Computed values

EAM (force field) predicts that CoPt3Ni2 in C2/m (-0.75% biaxial strain in the (001) plane) has a strain energy of 1.022 meV atom⁻¹ and a mean in-plane stress σ∥ (positive = tensile) of -1.731 GPa.
MACE-MPA-0 (machine-learned potential) gives TiCoAgAl in P4mm (-3.6% biaxial strain in the (001) plane) a strain energy of 18.87 meV atom⁻¹ and a mean in-plane stress σ∥ (positive = tensile) of -5.851 GPa.
PET-MAD-S 1.6 (machine-learned potential) predicts that ZnS in R3m (+1.5% shear strain between [11-20] and [0001]) has a strain energy of 0.388 meV atom⁻¹ and a shearing stress (τ) of 0.428 GPa.
PET-OMat-S (machine-learned potential) gives ordered Ge0.5Si0.5O2 in I41md (+2.25% uniaxial strain along [001]) a strain energy of 6.161 meV atom⁻¹ and an applied uniaxial stress (σ > 0 for tension) of 9.771 GPa.